Relaxed structures from a DFT study of a Ga vacancy near the interface of HfO2 on GaAs(110)

They can include metastable forms and reference structures, such as a clean host or a free molecule. Learned potentials proposed many of the starting structures, and made any amorphous part.

A periodic cell (As48Ga47H4Hf39O78, charge -1), relaxed in HSE06:
216
Lattice="11.3358 0 0 0 12.0234 0 -0.0142 0.5917 27.5038" pbc="T T T"
Ga 8.228 2.272 0.124
As 1.269 0.089 0.301
As 6.932 4.394 0.299
Ga 2.821 2.053 0.437
As 1.315 4.054 0.43
Ga 8.715 10.372 0.49
Ga 2.76 10.173 0.64
Ga 8.528 6.202 0.657
As 1.309 8.11 0.729
As 7.331 8.341 0.666
Ga 2.623 6.043 0.813
Ga 5.804 0.091 2.119
As 9.822 2.181 2.196
Ga 0.023 0.212 2.392
As 4.325 2.112 2.387
Ga 5.634 4.199 2.403
Ga 11.3 4.101 2.464
As 4.311 6.247 2.517
Ga 5.617 8.355 2.483
As 10.001 6.186 2.578
As 9.983 10.23 2.562
As 4.201 10.321 2.581
Ga 0.044 8.234 2.816
As 7.062 0.156 4.292
Ga 8.495 2.138 4.286
As 1.411 0.252 4.423
Ga 2.938 2.16 4.406
As 7.077 4.149 4.4
As 1.471 4.17 4.395
Ga 8.472 6.16 4.483
Ga 2.785 6.288 4.483
As 7.088 8.194 4.457
Ga 8.492 10.217 4.497
As 1.653 8.457 4.623
Ga 5.652 0.137 6.294
As 9.922 2.159 6.314
Ga 0.009 0.141 6.441
Ga 0.02 4.156 6.37
Ga 5.678 4.157 6.422
Ga 0.063 8.142 6.427
Ga 5.656 8.169 6.431
As 4.214 10.159 6.419
As 4.271 2.152 6.453
As 4.262 6.157 6.463
As 9.928 6.161 6.451
As 9.948 10.15 6.476
Ga 8.497 2.15 8.324
As 7.083 12.147 8.325
Ga 2.835 2.142 8.446
As 1.451 4.169 8.367
As 7.082 4.16 8.436
Ga 8.502 6.167 8.438
As 7.077 8.186 8.45
Ga 2.802 10.17 8.429
Ga 2.864 6.179 8.479
As 1.415 8.149 8.494
Ga 8.536 10.165 8.472
As 1.396 12.18 8.484
As 9.958 2.182 10.317
Ga 0.052 4.179 10.348
Ga 5.663 12.168 10.315
Ga 5.624 4.157 10.429
As 9.918 6.155 10.444
Ga 5.64 8.215 10.436
As 4.229 2.135 10.469
As 4.255 6.188 10.514
Ga 0.047 8.121 10.517
As 9.985 10.14 10.496
As 4.188 10.197 10.457
Ga 0.01 12.19 10.533
Ga 8.486 2.264 12.238
As 7.272 12.167 12.185
As 1.512 4.157 12.323
As 7.018 4.178 12.438
Ga 8.378 6.198 12.35
As 7.016 8.216 12.445
Ga 8.568 10.105 12.486
Ga 2.73 10.198 12.49
Ga 2.903 2.115 12.571
Ga 2.967 6.13 12.639
As 1.447 8.101 12.565
As 1.353 12.22 12.639
Ga 5.683 12.089 13.926
Ga 11.323 4.49 14.149
As 10.006 2.332 14.194
As 9.665 6.236 14.403
Ga 11.178 8.19 14.42
As 4.157 10.224 14.406
Ga 5.689 4.151 14.532
Ga 5.641 8.233 14.499
As 4.344 2.046 14.553
Ga 11.121 12.228 14.631
As 9.791 10.188 14.677
As 4.284 6.173 14.75
H 8.957 2.394 15.284
O 1.137 5.042 15.446
O 6.481 11.689 15.6
H 6.604 8.451 15.715
O 7.016 4.128 15.967
O 0.4 8.02 16.317
O 0.084 0.737 16.515
Hf 4.369 11.945 16.613
Hf 8.326 5.619 16.737
Hf 1.573 6.258 16.823
O 8.66 7.899 17.216
O 9.062 3.822 17.307
Hf 10.237 9.072 17.334
O 6.533 6.304 17.439
Hf 7.228 11.615 17.389
O 3.083 1.209 17.468
O 5.861 1.202 17.468
O 2.74 10.773 17.485
Hf 6.925 2.873 17.632
O 3.24 7.499 17.637
O 8.533 1.318 17.703
Hf 10.392 2.339 17.652
O 2.898 4.927 17.708
O 5.371 10.524 17.764
O 8.979 10.667 17.817
O 5.095 3.791 17.866
Hf 4.64 5.952 18.02
O 0.254 5.565 18.068
Hf 1.301 12.211 18.064
O 1.083 2.476 18.209
Hf 3.212 3.034 18.393
Hf 3.708 9.31 18.482
O 8.725 5.959 18.738
O 0.069 10.432 18.672
Hf 7.422 7.572 18.932
O 10.82 0.947 19.133
O 10.626 7.959 19.064
O 5.28 7.76 19.23
O 7.255 11.796 19.492
Hf 9.326 11.716 19.604
O 7.16 3.229 19.668
O 10.421 3.473 19.677
Hf 10.553 5.953 19.652
O 2.159 9.095 19.869
O 7.675 9.283 19.87
O 1.944 0.696 19.987
O 4.347 2.159 20.047
O 4.923 5.243 19.987
O 2.256 3.765 20.055
O 4.223 10.361 20.219
Hf 0.725 2.426 20.441
Hf 0.167 9.172 20.38
Hf 6.287 10.486 20.666
O 7.253 6.83 20.831
Hf 8.782 3.408 20.938
O 8.944 1.263 20.978
Hf 5.533 3.465 20.981
O 0.675 6.393 21.049
O 10.129 10.612 21.083
O 9.408 5.3 21.231
Hf 3.497 0.608 21.254
Hf 5.265 6.806 21.27
O 3.296 7.077 21.451
Hf 2.267 5.175 21.573
O 5.428 12.115 21.619
O 10.063 8.062 21.693
Hf 3.13 9.174 21.753
O 5.294 8.831 21.886
O 0.17 1.299 22.087
O 0.899 3.704 22.114
O 7.226 4.342 22.123
O 1.148 8.928 22.23
O 4.116 4.294 22.251
O 7.538 10.86 22.345
O 2.9 1.886 22.589
Hf 8.179 6.273 22.593
O 3.06 11.072 22.561
O 5.929 2.327 22.715
Hf 9.208 9.586 22.758
Hf 9.679 0.906 22.876
O 9.325 2.999 22.854
Hf 0.207 7.263 23.081
O 5.885 6.518 23.186
O 7.75 8.279 23.341
O 1.784 5.905 23.386
Hf 6.262 12.286 23.413
O 9.992 6.072 23.626
Hf 0.956 2.426 23.752
O 10.037 11.156 23.802
Hf 5.803 8.655 23.924
O 7.919 1.15 24.039
Hf 4.234 3.05 23.977
Hf 7.618 3.195 24.029
O 3.538 8.851 23.956
O 10.271 8.613 24.192
O 5.547 10.613 24.296
O 4.595 0.959 24.486
O 7.819 5.337 24.487
O 10.726 1.454 24.613
Hf 3.421 11.379 24.565
O 1.731 12.452 24.662
O 2.429 3.237 24.828
O 4.021 5.046 24.801
O 0.188 4.244 24.895
O 5.934 3.542 25.019
Hf 5.83 5.687 25.221
O 0.897 7.292 25.173
Hf 2.042 5.269 25.302
O 0.978 9.888 25.33
Hf 9.829 5.11 25.393
Hf -0.009 11.68 25.415
O 5.696 7.626 25.566
Hf 2.563 8.559 25.71
O 8.829 3.395 25.782
Hf 10.752 8.588 26.106
O 3.444 10.33 26.311
O 3.119 6.774 26.424
O 9.749 6.808 26.574
O 10.032 10.44 26.598
H 3.864 2.638 26.774
H 6.466 8.891 26.94
As 7.079 0.707 27.467

A periodic cell (As48Ga47H4Hf39O78, charge -1, net moment 2 μB), relaxed in HSE06:
216
Lattice="11.3358 0 0 0 12.0234 0 -0.0142 0.5917 27.5038" pbc="T T T"
Ga 8.224 2.274 0.125
As 1.263 0.091 0.301
As 6.929 4.395 0.301
Ga 2.818 2.053 0.436
As 1.311 4.054 0.431
Ga 8.711 10.373 0.49
Ga 2.754 10.176 0.642
Ga 8.524 6.205 0.658
As 1.305 8.111 0.731
As 7.325 8.342 0.67
Ga 2.619 6.044 0.816
Ga 5.803 0.094 2.121
As 9.817 2.183 2.196
Ga 0.016 0.216 2.392
As 4.32 2.112 2.388
Ga 5.63 4.199 2.405
Ga 11.296 4.103 2.465
As 4.307 6.247 2.519
Ga 5.614 8.354 2.489
As 9.997 6.188 2.58
As 9.978 10.233 2.563
As 4.2 10.323 2.581
Ga 0.037 8.238 2.816
As 7.06 0.155 4.294
Ga 8.491 2.138 4.287
As 1.408 0.237 4.417
Ga 2.93 2.152 4.406
As 7.073 4.148 4.402
As 1.468 4.168 4.396
Ga 8.466 6.159 4.485
Ga 2.787 6.286 4.487
As 7.085 8.193 4.461
Ga 8.487 10.216 4.498
As 1.641 8.452 4.627
As 9.919 2.156 6.314
Ga 5.646 12.154 6.294
Ga 0.007 0.139 6.437
Ga 0.017 4.154 6.371
Ga 5.673 4.151 6.423
Ga 0.054 8.141 6.434
Ga 5.656 8.169 6.439
As 4.208 10.151 6.41
As 4.266 2.146 6.453
As 4.261 6.155 6.466
As 9.924 6.158 6.453
As 9.943 10.15 6.478
Ga 8.494 2.146 8.325
As 7.079 12.145 8.325
Ga 2.832 2.139 8.447
As 1.448 4.166 8.368
As 7.078 4.155 8.437
Ga 8.5 6.163 8.441
Ga 2.799 10.166 8.424
Ga 2.86 6.176 8.481
As 1.411 8.146 8.496
As 7.078 8.182 8.454
Ga 8.533 10.163 8.475
As 1.394 12.177 8.481
As 9.956 2.178 10.317
Ga 0.051 4.175 10.35
Ga 5.659 12.166 10.316
Ga 5.621 4.153 10.43
As 9.916 6.151 10.447
Ga 5.638 8.213 10.438
As 4.226 2.132 10.47
As 4.253 6.185 10.514
Ga 0.044 8.119 10.519
As 9.983 10.137 10.498
As 4.185 10.194 10.454
Ga 0.009 12.187 10.532
Ga 8.485 2.261 12.239
As 7.27 12.164 12.185
As 1.51 4.154 12.325
As 7.016 4.175 12.439
Ga 8.375 6.195 12.352
As 7.014 8.214 12.447
Ga 8.566 10.103 12.488
Ga 2.729 10.195 12.489
Ga 2.901 2.113 12.572
Ga 2.964 6.127 12.637
As 1.445 8.098 12.566
As 1.351 12.217 12.638
Ga 5.681 12.087 13.927
As 10.005 2.33 14.194
Ga 11.321 4.489 14.152
As 9.664 6.234 14.404
Ga 11.176 8.188 14.421
As 4.155 10.224 14.406
Ga 5.687 4.149 14.533
Ga 5.637 8.232 14.501
As 4.343 2.044 14.554
Ga 11.12 12.226 14.631
As 4.281 6.171 14.748
As 9.789 10.186 14.678
H 8.958 2.391 15.286
O 1.136 5.04 15.448
O 6.479 11.687 15.602
H 6.599 8.448 15.717
O 7.014 4.127 15.969
O 0.399 8.018 16.318
O 0.083 0.737 16.517
Hf 4.367 11.944 16.614
Hf 8.324 5.618 16.738
Hf 1.572 6.257 16.824
O 8.658 7.899 17.217
O 9.062 3.822 17.307
Hf 10.236 9.072 17.335
O 6.531 6.304 17.441
Hf 7.227 11.614 17.39
O 3.083 1.209 17.47
O 5.86 1.202 17.469
O 2.739 10.773 17.486
Hf 6.924 2.872 17.634
O 3.24 7.499 17.637
O 8.532 1.318 17.704
Hf 10.39 2.338 17.653
O 2.898 4.927 17.71
O 5.369 10.523 17.765
O 8.978 10.667 17.818
O 5.094 3.791 17.867
Hf 4.64 5.951 18.023
O 0.255 5.566 18.07
Hf 1.3 12.211 18.066
O 1.082 2.476 18.21
Hf 3.21 3.033 18.395
Hf 3.706 9.309 18.483
O 8.723 5.959 18.739
O 0.068 10.432 18.672
Hf 7.421 7.573 18.933
O 10.819 0.947 19.134
O 10.623 7.959 19.066
O 5.279 7.76 19.232
O 7.253 11.796 19.493
Hf 9.324 11.717 19.605
O 7.159 3.23 19.669
O 10.419 3.473 19.678
Hf 10.552 5.953 19.653
O 2.158 9.094 19.87
O 7.673 9.283 19.872
O 1.942 0.697 19.988
O 4.345 2.159 20.049
O 4.921 5.243 19.99
O 2.254 3.765 20.057
O 4.221 10.361 20.22
Hf 0.723 2.427 20.442
Hf 0.165 9.172 20.381
Hf 6.285 10.487 20.667
O 7.251 6.83 20.832
Hf 8.78 3.409 20.939
O 8.942 1.264 20.979
Hf 5.531 3.465 20.984
O 0.673 6.394 21.05
O 10.127 10.612 21.083
O 9.406 5.301 21.233
Hf 3.495 0.608 21.256
Hf 5.264 6.807 21.272
O 3.294 7.078 21.453
Hf 2.265 5.175 21.575
O 5.426 12.115 21.62
O 10.061 8.062 21.694
Hf 3.128 9.174 21.755
O 5.293 8.832 21.888
O 0.168 1.3 22.087
O 0.897 3.705 22.116
O 7.224 4.343 22.125
O 1.146 8.928 22.231
O 4.114 4.294 22.253
O 7.536 10.86 22.346
O 2.898 1.887 22.59
Hf 8.177 6.273 22.594
O 3.058 11.073 22.563
O 5.927 2.328 22.717
Hf 9.206 9.587 22.758
Hf 9.677 0.907 22.877
O 9.323 3 22.856
Hf 0.206 7.264 23.082
O 5.883 6.518 23.188
O 7.748 8.28 23.343
O 1.782 5.906 23.388
Hf 6.26 12.286 23.415
O 9.99 6.073 23.628
Hf 0.954 2.427 23.753
O 10.035 11.156 23.803
Hf 5.802 8.656 23.925
O 7.917 1.151 24.04
Hf 4.231 3.051 23.979
Hf 7.615 3.196 24.03
O 3.536 8.853 23.958
O 10.269 8.614 24.193
O 5.545 10.613 24.299
O 4.593 0.96 24.487
O 7.817 5.338 24.488
O 10.724 1.455 24.614
Hf 3.418 11.38 24.567
O 1.729 12.453 24.663
O 2.426 3.239 24.829
O 4.019 5.048 24.803
O 0.186 4.245 24.897
O 5.932 3.544 25.021
Hf 5.828 5.688 25.222
O 0.894 7.292 25.175
Hf 2.04 5.27 25.303
O 0.975 9.888 25.332
Hf 9.827 5.111 25.394
Hf -0.012 11.681 25.416
O 5.695 7.627 25.567
Hf 2.56 8.56 25.712
O 8.827 3.396 25.784
Hf 10.75 8.589 26.107
O 3.44 10.331 26.314
O 3.116 6.775 26.427
O 9.746 6.81 26.575
O 10.028 10.44 26.599
H 3.861 2.639 26.774
H 6.46 8.892 26.944
As 7.076 0.708 27.469

A periodic cell (As48Ga47H4Hf39O78, charge -2, net moment 1 μB), relaxed in HSE06:
216
Lattice="11.3358 0 0 0 12.0234 0 -0.0142 0.5917 27.5038" pbc="T T T"
Ga 8.223 2.264 0.148
As 1.252 0.089 0.302
As 6.903 4.378 0.297
Ga 2.808 2.054 0.447
As 1.293 4.059 0.431
Ga 8.697 10.377 0.5
Ga 8.488 6.193 0.649
Ga 2.758 10.178 0.632
As 1.294 8.113 0.719
As 7.314 8.341 0.672
Ga 2.609 6.047 0.819
Ga 5.795 0.089 2.148
As 9.812 2.168 2.213
Ga 0.02 0.195 2.411
As 4.305 2.109 2.401
Ga 5.612 4.199 2.418
Ga 11.282 4.093 2.479
As 4.294 6.25 2.524
Ga 5.607 8.36 2.505
As 9.945 6.157 2.569
As 9.967 10.219 2.56
As 4.18 10.317 2.565
Ga 11.319 8.185 2.804
As 7.032 0.163 4.332
Ga 8.472 2.134 4.306
As 1.417 0.227 4.434
Ga 2.926 2.147 4.435
As 1.464 4.166 4.404
As 7.06 4.155 4.412
Ga 8.436 6.18 4.501
Ga 2.761 6.299 4.497
As 7.055 8.216 4.492
Ga 8.472 10.229 4.498
As 1.598 8.45 4.562
As 4.045 10.218 6.199
As 9.919 2.165 6.326
Ga 0.006 4.169 6.376
Ga 5.646 4.183 6.43
Ga 0.066 8.161 6.419
Ga 5.604 12.076 6.361
Ga 0.015 0.147 6.454
As 4.285 2.148 6.467
As 4.266 6.213 6.463
As 9.919 6.18 6.455
Ga 5.571 8.325 6.461
As 9.939 10.163 6.479
Ga 8.495 2.166 8.336
As 7.096 12.172 8.338
Ga 2.825 2.156 8.438
As 1.448 4.19 8.369
As 7.078 4.179 8.435
Ga 8.485 6.197 8.437
As 7.063 8.21 8.443
Ga 2.918 10.198 8.352
Ga 2.853 6.208 8.465
As 1.441 8.2 8.48
Ga 8.531 10.18 8.481
As 1.421 12.173 8.488
As 9.968 2.198 10.325
Ga 0.051 4.199 10.348
Ga 5.671 12.175 10.319
Ga 5.621 4.173 10.425
As 9.92 6.178 10.439
Ga 5.648 8.239 10.439
As 4.232 2.147 10.466
As 4.256 6.208 10.509
Ga 0.064 8.141 10.494
As 4.188 10.212 10.46
As 9.993 10.153 10.501
Ga 0.024 12.202 10.52
Ga 8.491 2.274 12.241
As 7.279 12.178 12.199
As 1.519 4.169 12.324
Ga 8.386 6.212 12.349
As 7.023 4.191 12.436
As 7.02 8.227 12.457
Ga 8.574 10.115 12.486
Ga 2.746 10.207 12.481
Ga 2.911 2.126 12.564
Ga 2.974 6.144 12.632
As 1.453 8.112 12.561
As 1.364 12.228 12.636
Ga 5.684 12.093 13.93
As 10.016 2.335 14.2
Ga -0.005 4.493 14.15
As 9.673 6.239 14.407
Ga 11.188 8.194 14.416
As 4.154 10.233 14.416
Ga 5.695 4.156 14.527
Ga 5.645 8.245 14.509
As 4.347 2.053 14.558
Ga 11.138 12.23 14.622
As 9.803 10.192 14.684
As 4.289 6.178 14.755
H 8.976 2.39 15.3
O 1.14 5.035 15.457
O 6.482 11.691 15.608
H 6.592 8.462 15.739
O 7.022 4.129 15.97
O 0.406 8.018 16.323
O 0.087 0.739 16.52
Hf 4.371 11.947 16.612
Hf 8.331 5.616 16.735
Hf 1.574 6.259 16.825
O 8.662 7.902 17.218
O 9.066 3.822 17.311
Hf 10.239 9.075 17.33
O 6.538 6.303 17.44
Hf 7.227 11.614 17.394
O 3.084 1.21 17.472
O 5.863 1.203 17.475
O 2.74 10.774 17.489
Hf 10.394 2.336 17.648
Hf 6.926 2.874 17.633
O 3.241 7.501 17.639
O 8.534 1.318 17.708
O 2.899 4.929 17.716
O 5.371 10.526 17.77
O 8.978 10.667 17.823
O 5.096 3.791 17.863
Hf 4.643 5.954 18.014
O 0.258 5.567 18.075
Hf 1.302 12.211 18.066
O 1.083 2.478 18.213
Hf 3.213 3.035 18.395
Hf 3.708 9.311 18.483
O 8.726 5.959 18.738
O 0.069 10.433 18.673
Hf 7.425 7.571 18.93
O 10.821 0.949 19.135
O 10.626 7.959 19.065
O 5.282 7.759 19.228
O 7.254 11.795 19.497
Hf 9.325 11.718 19.606
O 7.16 3.23 19.669
O 10.421 3.474 19.682
Hf 10.552 5.953 19.655
O 2.157 9.094 19.869
O 7.674 9.281 19.873
O 1.942 0.695 19.989
O 4.348 2.158 20.047
O 4.927 5.24 19.985
O 2.257 3.763 20.059
O 4.221 10.358 20.219
Hf 0.724 2.426 20.442
Hf 0.165 9.172 20.381
Hf 6.286 10.483 20.668
O 7.252 6.827 20.83
Hf 8.781 3.408 20.941
O 8.941 1.263 20.978
Hf 5.533 3.464 20.984
O 0.672 6.39 21.052
O 10.127 10.612 21.084
O 9.403 5.301 21.233
Hf 3.495 0.607 21.254
Hf 5.264 6.804 21.267
O 3.294 7.073 21.447
Hf 2.264 5.173 21.578
O 5.423 12.109 21.622
O 10.06 8.061 21.692
Hf 3.127 9.169 21.755
O 5.291 8.828 21.884
O 0.166 1.297 22.086
O 0.894 3.703 22.115
O 7.224 4.339 22.126
O 1.145 8.922 22.229
O 4.113 4.292 22.25
O 7.536 10.86 22.344
O 2.896 1.885 22.585
Hf 8.172 6.27 22.596
O 3.051 11.07 22.556
O 5.923 2.322 22.711
Hf 9.204 9.583 22.76
Hf 9.675 0.901 22.877
O 9.322 2.996 22.855
Hf 0.201 7.26 23.086
O 5.881 6.514 23.182
O 7.742 8.278 23.34
O 1.782 5.902 23.389
Hf 6.256 12.284 23.416
O 9.985 6.067 23.627
Hf 0.948 2.424 23.754
O 10.029 11.153 23.802
Hf 5.791 8.647 23.925
O 7.915 1.147 24.038
Hf 4.229 3.047 23.976
Hf 7.622 3.192 24.039
O 3.531 8.843 23.951
O 10.265 8.609 24.191
O 5.54 10.607 24.291
O 4.587 0.955 24.483
O 7.813 5.337 24.491
O 10.718 1.45 24.612
Hf 3.409 11.376 24.561
O 1.723 12.453 24.658
O 2.424 3.234 24.825
O 4.018 5.04 24.804
O 0.183 4.239 24.891
O 5.93 3.535 25.014
Hf 5.825 5.679 25.232
O 0.883 7.285 25.17
Hf 2.037 5.264 25.308
O 0.966 9.887 25.319
Hf 9.827 5.108 25.399
Hf 11.319 11.677 25.424
O 5.693 7.619 25.565
Hf 2.545 8.555 25.714
O 8.826 3.395 25.783
Hf 10.738 8.586 26.114
O 3.435 10.325 26.296
O 3.11 6.77 26.419
O 9.732 6.809 26.57
O 10.021 10.438 26.595
H 3.846 2.647 26.778
H 6.437 8.907 26.955
As 7.06 0.709 27.475

A periodic cell (As48Ga47H4Hf39O78, charge -3), relaxed in HSE06:
216
Lattice="11.3358 0 0 0 12.0234 0 -0.0142 0.5917 27.5038" pbc="T T T"
Ga 8.225 2.268 0.187
As 1.229 0.091 0.326
As 6.897 4.38 0.302
Ga 2.805 2.041 0.446
As 1.28 4.057 0.424
Ga 8.703 10.394 0.522
Ga 2.751 10.193 0.647
Ga 8.487 6.196 0.651
As 1.294 8.114 0.72
As 7.332 8.348 0.661
Ga 2.602 6.041 0.825
Ga 5.776 0.095 2.151
As 9.81 2.169 2.215
As 4.269 2.098 2.421
Ga 5.581 4.181 2.426
Ga 0.065 0.242 2.514
Ga 11.268 4.102 2.492
As 4.283 6.239 2.531
Ga 5.615 8.343 2.489
As 9.942 6.171 2.568
As 4.196 10.291 2.562
As 9.98 10.254 2.567
Ga 11.31 8.208 2.817
As 7.027 0.161 4.329
Ga 8.463 2.142 4.308
Ga 2.796 2.058 4.431
As 1.464 4.154 4.403
As 7.045 4.152 4.41
As 1.561 11.997 4.411
Ga 8.426 6.178 4.5
Ga 2.726 6.287 4.502
As 7.051 8.208 4.489
Ga 8.47 10.222 4.495
As 1.61 8.448 4.56
As 4.063 10.181 6.2
Ga 0.056 0.192 6.317
As 9.905 2.165 6.33
Ga 5.583 12.073 6.348
As 4.25 2.135 6.434
Ga 5.619 4.162 6.422
Ga 11.324 4.17 6.36
Ga 0.052 8.179 6.403
As 4.261 6.201 6.457
As 9.915 6.187 6.454
Ga 5.581 8.308 6.474
As 9.951 10.196 6.467
Ga 8.484 2.167 8.326
Ga 2.905 10.203 8.334
As 7.088 12.17 8.329
Ga 2.821 2.14 8.42
As 1.443 4.181 8.359
As 7.065 4.173 8.432
Ga 8.485 6.185 8.435
As 1.399 12.172 8.442
Ga 2.845 6.202 8.453
As 1.435 8.197 8.47
As 7.079 8.201 8.45
Ga 8.536 10.184 8.457
As 9.966 2.192 10.319
Ga 0.054 4.191 10.34
Ga 5.667 12.172 10.307
Ga 5.614 4.17 10.418
As 9.923 6.169 10.44
Ga 5.647 8.238 10.431
As 4.182 10.209 10.449
As 4.226 2.143 10.46
As 4.251 6.207 10.506
Ga 0.063 8.138 10.482
As 9.993 10.152 10.493
Ga 0.032 12.197 10.486
Ga 8.495 2.268 12.235
As 7.278 12.173 12.193
As 1.52 4.163 12.325
Ga 8.387 6.208 12.345
As 7.022 4.186 12.434
As 7.019 8.223 12.458
Ga 8.578 10.111 12.476
Ga 2.75 10.205 12.472
Ga 2.914 2.118 12.558
Ga 2.974 6.14 12.627
As 1.453 8.109 12.559
As 1.363 12.224 12.624
Ga 5.69 12.088 13.928
As 10.016 2.327 14.204
Ga -0.003 4.486 14.15
As 9.674 6.234 14.409
Ga 11.191 8.189 14.414
As 4.153 10.232 14.416
Ga 5.699 4.151 14.524
Ga 5.646 8.242 14.51
As 4.35 2.047 14.559
Ga 11.147 12.224 14.614
As 9.807 10.188 14.687
As 4.291 6.173 14.76
H 8.976 2.376 15.305
O 1.138 5.026 15.466
O 6.491 11.688 15.609
H 6.585 8.461 15.747
O 7.028 4.125 15.974
O 0.411 8.012 16.327
O 0.094 0.735 16.523
Hf 4.375 11.946 16.609
Hf 8.337 5.611 16.735
Hf 1.579 6.255 16.826
O 8.667 7.903 17.222
O 9.077 3.819 17.311
Hf 10.245 9.075 17.329
O 6.544 6.3 17.441
Hf 7.23 11.61 17.396
O 3.089 1.207 17.476
O 5.87 1.2 17.476
O 2.746 10.772 17.491
Hf 10.401 2.33 17.646
Hf 6.932 2.871 17.636
O 3.245 7.499 17.642
O 8.539 1.315 17.713
O 2.905 4.926 17.72
O 5.375 10.524 17.768
O 8.983 10.667 17.827
O 5.101 3.787 17.863
Hf 4.648 5.952 18.013
O 0.268 5.567 18.083
Hf 1.307 12.207 18.068
O 1.088 2.477 18.214
Hf 3.22 3.032 18.399
Hf 3.714 9.309 18.486
O 8.733 5.956 18.738
O 0.078 10.429 18.671
Hf 7.429 7.567 18.932
O 10.825 0.945 19.136
O 10.629 7.958 19.069
O 5.287 7.757 19.225
O 7.255 11.793 19.501
Hf 9.326 11.72 19.611
O 7.166 3.229 19.672
O 10.426 3.472 19.686
Hf 10.557 5.953 19.66
O 2.163 9.093 19.872
O 7.677 9.279 19.871
O 1.949 0.694 19.99
O 4.356 2.157 20.047
O 4.938 5.239 19.983
O 2.264 3.76 20.062
O 4.23 10.353 20.221
Hf 0.729 2.426 20.445
Hf 0.17 9.169 20.384
Hf 6.292 10.479 20.676
O 7.258 6.827 20.832
Hf 8.786 3.408 20.948
O 8.945 1.262 20.981
Hf 5.54 3.462 20.991
O 0.678 6.39 21.053
O 10.132 10.611 21.084
O 9.407 5.302 21.236
Hf 3.501 0.608 21.258
Hf 5.27 6.798 21.273
O 3.3 7.071 21.445
Hf 2.267 5.174 21.583
O 5.427 12.104 21.625
O 10.067 8.063 21.696
Hf 3.133 9.167 21.761
O 5.297 8.824 21.885
O 0.17 1.297 22.086
O 0.895 3.704 22.113
O 7.23 4.338 22.131
O 1.151 8.92 22.23
O 4.121 4.298 22.251
O 7.543 10.861 22.345
O 2.9 1.89 22.581
Hf 8.174 6.271 22.605
O 3.052 11.07 22.554
O 5.921 2.319 22.708
Hf 9.211 9.582 22.768
Hf 9.681 0.896 22.883
O 9.33 2.994 22.857
Hf 0.206 7.261 23.097
O 5.887 6.513 23.183
O 7.745 8.28 23.343
O 1.788 5.902 23.392
Hf 6.258 12.285 23.421
O 9.989 6.066 23.63
Hf 0.948 2.428 23.759
O 10.031 11.153 23.806
Hf 5.79 8.643 23.932
O 7.92 1.147 24.037
Hf 4.236 3.048 23.98
O 3.534 8.842 23.952
Hf 7.641 3.193 24.06
O 10.272 8.61 24.195
O 5.543 10.606 24.287
O 4.589 0.955 24.482
O 7.818 5.341 24.498
O 10.721 1.45 24.614
Hf 3.406 11.376 24.565
O 1.728 12.461 24.654
O 2.428 3.239 24.817
O 4.028 5.036 24.812
O 0.189 4.237 24.883
O 5.939 3.53 25.012
O 0.889 7.288 25.17
Hf 2.045 5.266 25.319
Hf 5.835 5.672 25.254
O 0.97 9.896 25.316
Hf 9.839 5.109 25.41
Hf -0.007 11.685 25.445
O 5.697 7.614 25.569
Hf 2.544 8.56 25.731
O 8.836 3.399 25.783
Hf 10.74 8.594 26.126
O 3.439 10.33 26.294
O 3.115 6.772 26.418
O 9.74 6.813 26.568
O 10.028 10.443 26.596
H 3.835 2.65 26.764
H 6.451 8.936 26.947
As 7.06 0.717 27.477
